We ran r²SCAN+U on Mn5O8 (space group C2/m) and found that its electron density of states mass is 6.8 m_e, its effective density of conduction states at 300 K is 4.4e+20 per cm³, its distance to the next conduction band of its spin is 0.19 eV, its hole mass is 2.3 m_e, its hole density of states mass is 3.4 m_e and its effective density of valence states at 300 K is 1.6e+20 per cm³.